Simulation summary

compound	space group	theory	remark	lowest optical phonon at the zone centre (negative if imaginary) [cm⁻¹]
monoclinic Pb6S5Te	P2/m	PBEsol	-	15.94
orthorhombic BaMgAl2Si	Imm2	PET-OMAD-S (machine-learned potential)	-	104.4
rhombohedral CsTlO2	R-3m	WC	-	55.78
tetragonal Ba5Sr4Mg	P4/mmm	PBEsol	-	21.48
trigonal YGa3Al2	P-3m1	PBEsol	-	83.41
orthorhombic In4GaAs2Sb3	Imm2	PBEsol	-	31.66
tetragonal Fe8Pt	I4/mmm	PET-OMat-S (machine-learned potential)	-	95.70
trigonal YGaN2	P3m1	PET-OMAD-S (machine-learned potential)	-	118.5
orthorhombic CaNi2P4	Fddd	SevenNet-l3i5 (machine-learned potential)	-	78.55
hexagonal HfAgZn	P-62m	MACE-MPA-0 (machine-learned potential)	-	44.42
WRu4Al3	I4/mmm	PBEsol	-	131.9
tetragonal MgMn2Rh3	P4/mmm	PBEsol	-	108.6
orthorhombic ordered Cd0.8Hg0.2S	Imm2	WC	-	20.74
orthorhombic Hf2ZrIrAu2Al3	Amm2	MACE-MPA-0 (machine-learned potential)	-	84.76
tetragonal AgAl8	I4/mmm	EAM (force field)	-	106.7
tetragonal FeIr3Ga2	P4/mmm	PBEsol	-	63.62
Ti3FeN	Cmcm	PET-OMat-S (machine-learned potential)	-	128.7
hexagonal ZrTa2NbN4	P-6m2	SevenNet-l3i5 (machine-learned potential)	-	81.30
CoCu5Al	I4mm	SevenNet-0 (machine-learned potential)	-	72.55
Na2Fe2OSe2	I4/mmm	PET-OMat-S (machine-learned potential)	-	96.61
monoclinic Ni7Al3	C2/m	MACE-MPA-0 (machine-learned potential)	-	103.5
hexagonal Hf3N	P6322	PET-MAD-S 1.6 (machine-learned potential)	-	88.56
cubic Mn2IrAl	F-43m	PBEsol	doubtful	224.7
rhombohedral TaNb6Co6	R-3m	r2SCAN	-	85.50